Simulation summary

DFT (r2SCAN) predicts that D024 ZrPd3 in P63/mmc has a resistivity times mean free path along worst axis of 41.3 ×10⁻¹⁶ Ω m².
DFT (r2SCAN) gives Pt$_{2}$AgGa$_{2}$ in P4/mbm, #127 a resistivity times mean free path along worst axis of 19.3 ×10⁻¹⁶ Ω m².
DFT (r2SCAN) predicts that Ru$_{2}$PdGa$_{3}$ in P4/mmm, #123 has a resistivity times mean free path along worst axis of 27.1 ×10⁻¹⁶ Ω m².
DFT (r2SCAN) predicts that Sc$_{2}$Zr$_{2}$N$_{3}$ in C2/m, #12 has a resistivity times mean free path along worst axis of 23.3 ×10⁻¹⁶ Ω m².
DFT (r2SCAN) gives Nb4Ru5In in P4/mmm a resistivity times mean free path along worst axis of 70.4 ×10⁻¹⁶ Ω m² and a spin polarisation of current of 11 %.
DFT (r2SCAN) gives Zr$_{3}$Ni$_{6}$Si$_{5}$ in Pmmn, #59 a resistivity times mean free path along worst axis of 56.3 ×10⁻¹⁶ Ω m².
DFT (r2SCAN) gives ThP7 in P212121 a resistivity times mean free path along worst axis of 247 ×10⁻¹⁶ Ω m².
DFT (r2SCAN) gives CaRh2PdGa4 in R-3m a resistivity times mean free path along worst axis of 42.3 ×10⁻¹⁶ Ω m².
DFT (r2SCAN) gives Zr$_{3}$Ni$_{2}$Pd$_{2}$Sb$_{4}$ in Pm, #6 a resistivity times mean free path along worst axis of 123 ×10⁻¹⁶ Ω m².
DFT (r2SCAN) gives Sc5Al2Bi in I4/mcm a resistivity times mean free path along worst axis of 35.5 ×10⁻¹⁶ Ω m².
DFT (r2SCAN) gives Y3Pd2Ga7 in Cmmm a resistivity times mean free path along worst axis of 36.8 ×10⁻¹⁶ Ω m².
DFT (r2SCAN) gives θ-dinickel silicide in P6$_{3}$/mmc, #194 a resistivity times mean free path along worst axis of 10.2 ×10⁻¹⁶ Ω m².
DFT (r2SCAN) predicts that La$_{2}$Y$_{3}$Ge$_{4}$ in P2$_{1}$/c, #14 has a resistivity times mean free path along worst axis of 95.9 ×10⁻¹⁶ Ω m² and a spin polarisation of current of 18 %.
DFT (r2SCAN) gives Zr$_{3}$Ti$_{4}$ in P6$_{3}$/m, #176 a resistivity times mean free path along worst axis of 24.9 ×10⁻¹⁶ Ω m².
DFT (r2SCAN) predicts that Y$_{2}$CoSi$_{3}$ in Fmmm, #69 has a resistivity times mean free path along worst axis of 47.4 ×10⁻¹⁶ Ω m².
DFT (r2SCAN) gives La6Cu5Au in Immm a resistivity times mean free path along worst axis of 14.5 ×10⁻¹⁶ Ω m².
DFT (r2SCAN) gives Sc2PtGa3 in Fmmm a resistivity times mean free path along worst axis of 33.9 ×10⁻¹⁶ Ω m².
DFT (r2SCAN) gives TaRhZn in P6$_{3}$/mmc, #194 a resistivity times mean free path along worst axis of 10.5 ×10⁻¹⁶ Ω m².
DFT (r2SCAN) predicts that TiNbFe2 in P4/mmm has a resistivity times mean free path along worst axis of 8.23 ×10⁻¹⁶ Ω m² and a spin polarisation of current of 37 %.
DFT (r2SCAN) predicts that Zr$_{2}$PtGe in P2$_{1}$/m, #11 has a resistivity times mean free path along worst axis of 22.8 ×10⁻¹⁶ Ω m².
DFT (r2SCAN) gives Ca$_{3}$Ni$_{2}$P$_{3}$ in Cmcm, #63 a resistivity times mean free path along worst axis of 152 ×10⁻¹⁶ Ω m².
DFT (r2SCAN) predicts that Mg$_{4}$Rh$_{2}$AgAu in R$\bar{3}$m, #166 has a resistivity times mean free path along worst axis of 11.3 ×10⁻¹⁶ Ω m².
DFT (r2SCAN) gives RhPt14Sb in Cmmm a resistivity times mean free path along worst axis of 8.30 ×10⁻¹⁶ Ω m².
DFT (r2SCAN) predicts that Fe$_{3}$S$_{8}$ in R$\bar{3}$, #148 has a resistivity times mean free path along worst axis of 162 ×10⁻¹⁶ Ω m² and a spin polarisation of current of -100 %.
DFT (r2SCAN) gives NbNi$_{9}$In$_{2}$ in P4/mmm, #123 a resistivity times mean free path along worst axis of 28.9 ×10⁻¹⁶ Ω m² and a spin polarisation of current of 11 %.
DFT (r2SCAN) gives Sr$_{2}$Au$_{4}$GaGe$_{3}$ in P$\bar{4}$m2, #115 a resistivity times mean free path along worst axis of 19.3 ×10⁻¹⁶ Ω m².
DFT (r2SCAN) gives SrAg$_{5}$Zn$_{2}$ in Immm, #71 a resistivity times mean free path along worst axis of 14.6 ×10⁻¹⁶ Ω m².
DFT (r2SCAN) predicts that FePd$_{8}$Al$_{2}$ in C2/m, #12 has a resistivity times mean free path along worst axis of 15.8 ×10⁻¹⁶ Ω m² and a spin polarisation of current of 48 %.
DFT (r2SCAN) gives YSi in Cmcm a resistivity times mean free path along worst axis of 31.2 ×10⁻¹⁶ Ω m².
DFT (r2SCAN) predicts that Ca$_{5}$Au$_{2}$In in I4/mcm, #140 has a resistivity times mean free path along worst axis of 31.0 ×10⁻¹⁶ Ω m².
DFT (r2SCAN) predicts that Ag$_{6}$Au$_{2}$In in C2/c, #15 has a resistivity times mean free path along worst axis of 15.2 ×10⁻¹⁶ Ω m².
r2SCAN+rVV10 predicts that YScC in C2/m, #12 has a resistivity times mean free path along worst axis of 76.3 ×10⁻¹⁶ Ω m² and a spin polarisation of current of 0.0 %.